Computed values

| Crystal | Case | Method | Remark | Result |
|---|---|---|---|---|
| reaction SiH3Cl* → SiH3* + Cl* on Ru/Si-terminated CsCl-type RuSi(110) precovered with 12.3 F per nm² | in-plane cell area 0.97 nm² | r2SCAN+rVV10//rev-vdW-DF2 | the same calculation in rev-vdW-DF2 missed its lab check on clean surfaces' barriers; the surface itself rearranges; the layer rearranges into a lower form than its reference; an adsorbed state may be short-lived; it may split as it lands; the layer has a lower arrangement that the search missed; the barrier may be far too high, as the path may not begin at the reactant's lowest pose; counts from the reactant's rearranged layer; the top may be too high, as its layer is in a higher form than the reactant's; may include a further rebuilding of the surface; only an estimate, as no saddle converged | barrier height from the adsorbed reactant to the transition state 1.67 eV |
| the reaction Al(CH3)2Cl* → Al(CH3)Cl* + CH3* on Al-terminated θ-CuAl2(001) precovered with 2.2 hfac per nm² | 1.83 nm² cell, hfac: hexafluoroacetylacetonate | rev-vdW-DF2 | this method missed its lab check on clean surfaces' barriers; the layer rearranges into a lower form than its reference; the layer has a lower arrangement that the search missed; counts from the reactant's rearranged layer; the top may be too high, as its layer is in a higher form than the reactant's; the search may have missed a lower arrangement of the layer | barrier height from the adsorbed reactant to the transition state 0.57 eV |
| reaction Ru(CH2CHCH2)2(cod)* → Ru(CH2CHCH2)(CH2CHCH)(cod)* + H* on Ru(0001) precovered with 10.1 H per nm² | 1.59 nm² cell, cod: 1,5-cyclooctadiene | rev-vdW-DF2 | this method missed its lab check on clean surfaces' barriers; the search may have missed a lower arrangement of the layer; the barrier may be too low, as DFT didn't follow the whole path | barrier height from the adsorbed reactant to the transition state 0.30 eV; ΔEa,app (covered − clean), with gas-phase reference states 0.31 eV |
| the reaction Al(N(CH3)2)Cl* → AlCl* + N(CH3)2* on Al-terminated Ni2Al3(10-11) | - | RPBE//rev-vdW-DF2 | - | barrier height from the adsorbed reactant to the transition state 0.77 eV |